Computed values

formula; space group; system; functional; remark; result; expt.
orthorhombic CuSiO3; Pmma, No. 51; -1.5% [010] uniaxial strain; PET-OMat-S+D3(BJ) (machine-learned potential); not the ground state; lowest optical phonon at the zone centre (negative if imaginary) 73.16 cm⁻¹; -
tetragonal Zn2NaCsP2; P4mm, No. 99; -; LDA; -; lowest optical phonon at the zone centre (negative if imaginary) 66.71 cm⁻¹; -
Ga2AlP2As; P-3m1; at 1.5 GPa; MACE-MPA-0 (machine-learned potential); -; lowest optical phonon at the zone centre (negative if imaginary) 89.77 cm⁻¹; -
trigonal WNbSSe3; P3m1, No. 156; +1.6% (0001) biaxial strain; r2SCAN+D3(BJ); -; lowest optical phonon at the zone centre (negative if imaginary) 22.23 cm⁻¹; -
In2AlN3; P3m1; -; PBEsol; -; "lowest optical phonon at the zone centre (negative if imaginary) 69.84 cm⁻¹; mean lattice thermal conductivity at 300 K 58.95 W/(m K); lattice thermal conductivity across the c axis at 300 K 65.63 W/(m K); lattice thermal conductivity along the c axis at 300 K 45.58 W/(m K); mean lattice thermal conductivity at 300 K with a single isotope of each element 59.37 W/(m K)"; -
tetragonal LaFr3F6; I4/m, No. 87; -; PBEsol; -; "lowest optical phonon at the zone centre (negative if imaginary) -48.52 cm⁻¹; mean electronic relative permittivity 2.399; long-wavelength refractive index (mean over directions) 1.549; birefringence (extraordinary less ordinary index) 0.021"; -
vacancy-ordered double perovskite HfCs2Br6; -; -; r2SCAN; -; lowest optical phonon at the zone centre (negative if imaginary) 31.47 cm⁻¹; -
SrNi2Si2; I4/mmm; -3.6% biaxial strain in the (001) plane; r2SCAN; -; lowest optical phonon at the zone centre (negative if imaginary) 150.1 cm⁻¹; -
trigonal Ga3P2N; P3m1, No. 156; -; PBEsol; -; lowest optical phonon at the zone centre (negative if imaginary) 70.11 cm⁻¹; -
tetragonal Nb2MoHfGe2; I4mm, No. 107; -; PBEsol; -; lowest optical phonon at the zone centre (negative if imaginary) 79.82 cm⁻¹; -
monoclinic CdPbCaO2Br2; Cm, No. 8; -; PBEsol; -; "lowest optical phonon at the zone centre (negative if imaginary) 48.82 cm⁻¹; mean electronic relative permittivity 4.951; long-wavelength refractive index (mean over directions) 2.225"; -
tetragonal BeCaF4; I41/a, No. 88; -; PBEsol; -; "lowest optical phonon at the zone centre (negative if imaginary) 140.2 cm⁻¹; mean electronic relative permittivity 2.254; long-wavelength refractive index (mean over directions) 1.502; birefringence (extraordinary less ordinary index) 0.005"; BeCaF4 (I41/amd): refractive index = 1.388 (at 589 nm, least principal value)
tetragonal Zn4KP2As; P4/mmm, No. 123; constrained to the RbZn4P2As lattice; r2SCAN; -; lowest optical phonon at the zone centre (negative if imaginary) 48.66 cm⁻¹; -
cubic In2AuPd; Fm-3m, No. 225; constrained to the PdNiIn2 lattice; r2SCAN; -; lowest optical phonon at the zone centre (negative if imaginary) 113.1 cm⁻¹; -
tetragonal Zn3AuPd2; P4/mmm, No. 123; pressurized to 10 GPa; PBEsol; -; lowest optical phonon at the zone centre (negative if imaginary) 73.71 cm⁻¹; -
TaW2Mo; Immm; -; EAM (force field); -; lowest optical phonon at the zone centre (negative if imaginary) 119.5 cm⁻¹; -